Simulation summary

Task: estimate the LAK on r2SCAN geometries result for an O atom (bonded to 3 In and 1 Ga; 3.85 Å from the defect) at interstitial H (charge +1; as a hydroxyl; nearest metals Ga at 2.3 Å, Ga at 2.4 Å, In at 2.6 Å, Ga at 3.0 Å and Ga at 3.0 Å) in a-InGaZnO$_4$ obtained at a quenching rate of 3 K ps⁻¹ (remark: such values missed their lab check; a learned potential made the glass).
Answer: ¹⁷O QCC (C_Q) 4.03 MHz